compound, space group, system, method, remark, γ_surf [J/m^2], observed
In2AlSb2As, Imm2, "(010) surface, 13.3 Å film", DFT-r2SCAN, doubtful: it includes the strain energy of another functional's geometry, 0.5, -
fcc Ni, -, "(001) surface plane, 10.4 Å thick film", DFT-PBEsol, -, 2.6, "Ni (Fm-3m): mean surface energy = 1.9 J/m² (solid-vapour, near melting point)"
Fe2PtNi, Pmmm, "(110) surface, 8.6 Å film", EAM (force field), -, 2.1, -
hcp Ir, P63/mmc, "(10-10) surface, 9.5 Å film", DFT-PBE, -, 2.2, -
Y2O3, "R-3c, No. 167", "(0001) surface plane, 10.1 Å thick film", DFT-PBEsol, doubtful: it includes the strain energy of another functional's geometry, 1.5, "Y2O3 (cubic, Ia-3): mean surface energy = 1.66 J/m² (surface enthalpy)"
GaInAg2Se4, "I-4, No. 82", "(100) surface plane, 15.0 Å thick film", PET-OMat-S+D3(BJ) (machine-learned potential), -, 0.7, -
alpha-cristobalite SiO2, P41212, "(001) surface, 12.4 Å film", SevenNet-l3i5 (machine-learned potential), -, 1.9, "SiO2 (amorphous): mean surface energy = 0.259 J/m² (296 K, surface in air, HF solution calorimetry)"
4H-Ag, P63/mmc, "(0001) surface, 4.8 Å film", SCC-DFTB (tight binding), -, 1.0, Ag (Fm-3m): mean surface energy = 1.14 J/m² (crystal-vapor)
Zr2HfN3, "I4/mmm, No. 139", "(110) surface plane, 4.5 Å thick film", DFT-PBE, doubtful: it includes the strain energy of another functional's geometry, 1.5, -
GeC5, "P3m1, No. 156", "(11-20) surface plane, 5.5 Å thick film", SevenNet-0 (machine-learned potential), -, -2.0, -
hexagonal LiI, -, "(10-10) surface plane, 15.8 Å thick film", PBE+D3(BJ), -, 0.2, -
Li2RhGa, F-43m, "(110) surface, 8.4 Å film", DFT-PBEsol, -, 1.2, -
α-quartz BeF2, P3121, "(0001) surface, 7.0 Å film", DFT (LDA), doubtful: it includes the strain energy of another functional's geometry, 1.4, -
GaInAsBi, R3m, "(11-20) surface, 8.9 Å film", PET-MAD-S 1.6 (machine-learned potential), -, 0.5, -
α-Li3N, -, "(10-10) surface plane, 9.4 Å thick film", DFT-PBEsol, -, 0.6, -
Al3N2As, P3m1, "(11-20) surface, 4.9 Å film", DFT-PBE, doubtful: it includes the strain energy of another functional's geometry, 0.8, -